Computed values

Crystal; Symmetry; Case; Method; Remark; Result
SrMgNiH₄; P2₁3; hydrogen vacancy, position 4a, x/a = 0.93, y/b = 0.93, z/c = 0.93; DD-RSH-CAM; further charges may be stable; "(+/0) charge transition level above the VBM 1.45 eV; (+/0) charge transition level below the CBM 1.74 eV"
a-Sn₀.₃₃₃₃O₀.₆₆₆₇; -; manganese dopant on a tin site, avg. over sites; r2SCAN; "the same calculation in HSE06 failed its lab check; a learned potential made the glass; only 2 of 6 sites gave a value"; (−/2−) charge transition level above the VBM 2.29 eV
ordered SrSe₀.₂₅S₀.₇₅; C2/m; selenium self-interstitial; DD-RSH-CAM; -; "(2+/+) charge transition level above the VBM 0.36 eV; (0/2−) charge transition level above the VBM 3.73 eV; (0/2−) charge transition level below the CBM 0.31 eV"
ordered BaSe₀.₈S₀.₂; Immm; selenium self-interstitial; HSE06; -; "(2+/0) charge transition level above the VBM 0.23 eV; (0/2−) charge transition level above the VBM 2.56 eV; (0/2−) charge transition level below the CBM 0.28 eV"
CaZrV₂O₈; I4̄m2; oxygen vacancy, atomic position 8i: 0.32, 0, 0.06; HSE06; further charges may be stable; "(+/0) charge transition level above the VBM 3.47 eV; (+/0) charge transition level below the CBM 0.51 eV"
Al₂BiSb; I4̄2d; hydrogen in an interstitial position; DD-RSH-CAM; -; "(+/−) charge transition level above the VBM 0.41 eV; (+/−) charge transition level below the CBM 0.94 eV"
AcSF; P4/nmm; nitrogen dopant on a sulfur site; r2SCAN with HSE06 band edges; further charges may be stable; (3+/2+) charge transition level above the VBM 0.13 eV
Lu2Ge2O7; P-1; Sb on Ge's site, site 2i at 0.23 0.94 0.35; DD-RSH-CAM; -; "(+/−) charge transition level above the VBM 5.29 eV; (+/−) charge transition level below the CBM 1.62 eV"